DFT results

We ran hybrid DFT (HSE06) on CaPbO2S (space group #99) (remark: doubtful) and found that its calculated smallest valence-to-conduction band gap at the same k-point is 0.465 eV.

We ran hybrid DFT (HSE06) on Ba2Sc2O5 (space group P4/mmm) (at 6 GPa) and found that its calculated smallest valence-to-conduction band gap at the same k-point is 3.014 eV.

When 2H-gallium(II) sulfide (-2.25% [0001] uniaxial strain) is calculated with vdW-DF3-opt2, the calculated smallest valence-to-conduction band gap at the same k-point is 1.367 eV. Measurements on unstrained GaS (hexagonal, P63/mmc) find a smallest direct gap of 3.05 eV.

We ran GW (G₀W₀@HSE06) on AgCuGa2Se4 (space group I-42m) (on the lattice of AgCuAl2Se4) and found that its calculated smallest valence-to-conduction band gap at the same k-point is 0.970 eV.

When Ga2AlAs3 (space group I-4m2) (on the lattice of Ga2AlP3) is calculated with r2SCAN0, the calculated smallest valence-to-conduction band gap at the same k-point is 3.013 eV.

We ran hybrid DFT (HSE06) on ScSi2NbO8 (space group I-4m2) and found that its calculated smallest valence-to-conduction band gap at the same k-point is 4.707 eV.

When pyrite-type tin dioxide (space group #205) (+1% axial strain along [111] at fixed cross-section) is calculated with DFT-PBEsol, the calculated smallest valence-to-conduction band gap at the same k-point is 0.805 eV. Measurements on unstrained SnO2 (P42/mnm) find a band gap of 3.6 eV (bulk).

We ran revTPSS on CaTlSbBr2Cl4 (space group #5) (-3% [001] uniaxial strain) and found that its calculated smallest valence-to-conduction band gap at the same k-point is 3.231 eV.

When rhombohedral antimony telluride is calculated with HSEsol, the calculated smallest valence-to-conduction band gap at the same k-point is 0.381 eV.

When SnSiO4 (space group #65) ((001) biaxial strain, ε∥ = -4.5%, ε⊥ = 0) is calculated with GLLB-SC, the calculated smallest valence-to-conduction band gap at the same k-point is 6.151 eV.

We ran DFT (LDA) on zinc-blende CdS (space group F-43m) (+4.5% shear strain between [110] and [001]) and found that its calculated smallest valence-to-conduction band gap at the same k-point is 0.695 eV. Measurements on unstrained CdS (sphalerite, F-43m) find a band gap of 2.42 eV (298 K).

We ran hybrid DFT (HSE06) on KIrO2 (space group P63/mmc) and found that its calculated smallest valence-to-conduction band gap at the same k-point is 3.624 eV.

We ran DFT-PBEsol on FeRu3Ga12 (space group Amm2) (+1.2% biaxial strain in the (001) plane) and found that its calculated smallest valence-to-conduction band gap at the same k-point is 0.554 eV.

We ran GLLB-SC on GeSi4C5 (space group #82) and found that its calculated smallest valence-to-conduction band gap at the same k-point is 3.217 eV.

When lithium hexafluorosilicate (space group #162) is calculated with TM, the calculated smallest valence-to-conduction band gap at the same k-point is 8.711 eV.

We ran DFT-PBEsol on CsRbK2OI2 (space group #107) and found that its calculated smallest valence-to-conduction band gap at the same k-point is 1.446 eV.